First-principles data

(101) surface of α-cristobalite SiO$_2$ with 4.9 Q³ silanols/nm², band of the O-H stretch of hydrogen-bonded OH bonded to Si (the higher in wavenumber of 2 such; one mode per cell) at the reacting site before the step O-Mo(NMe2)3* → O-MoH(NMe2)2* + MeN=CH2 (earlier: Mo(NMe2)4 binds at O-H and loses NMe2 as HNMe2), 1.6 nm² supercell / PBEsol (remark: such values missed their lab check in r2SCAN+rVV10) / band position (harmonic approximation): 3230 cm⁻¹
hydroxylated (001) surface of monoclinic HfO$_2$ with 7.6 bridging OH groups per nm², band of the Hf-O stretch of O bonded to three Hf (mixed with the antisymmetric Hf-O stretch of O bonded to three Hf; the lower in wavenumber of 2 such; one mode per cell) at the reacting site after the step O-H* + O-HfCl3* → (O)2HfCl2* + HCl (earlier: HfCl4 binds at O-H and loses Cl as HCl; one surface proton had also moved), 1.1 nm² supercell / rev-vdW-DF2 (remark: such values missed their lab check in r2SCAN+rVV10; the product may have lower forms; less sure, as it couples to atoms that were held) / band position (harmonic approximation): 399 cm⁻¹
β-Si3N4(0001) with 6.0 NH2 and 6.0 NH per nm², band of the C-C stretch of CH2 bonded to C and Ru (mixed with the umbrella of CH3 bonded to C; scissor of CH2 bonded to C and Ru; the higher in wavenumber of 2 such; one mode per cell) at the reacting site after the step Ru(dmbd)(CO)3 → Ru(dmbd)(CO)2* + CO (dmbd = 2,3-dimethylbutadiene), 1.5 nm² cell / PBEsol (remark: such values missed their lab check in r2SCAN+rVV10; the product may have lower forms) / band position (harmonic approximation): 1297 cm⁻¹
amorphous InGaZnO4 with 6.9 OH per nm², band of the bend of OH bonded to Ga and In (the higher in wavenumber of 2 such; one mode per cell) at the reacting site after the step O-AlCl2* + H2O → O-AlCl(OH)* + HCl (earlier: AlCl3 monomer binds at O-H and loses Cl as HCl), 1.2 nm² cell / r2SCAN+rVV10 (remark: such values missed their lab check in r2SCAN+rVV10; one small patch, and a learned potential made the glass; noisy force constants; the product may have lower forms) / band position (harmonic approximation): 1117 cm⁻¹ / harmonic vibrational frequency upon H-to-D isotopic substitution: 821 cm⁻¹